B substituting for Si at the (111) twin boundary in MnP-type NiSi, 0.88 solute atoms per nm²
functional: RPBE
remark: not checked against measurements
segregation energy at the most favorable site relative to the corresponding bulk NiSi site, negative if segregating: -0.50 eV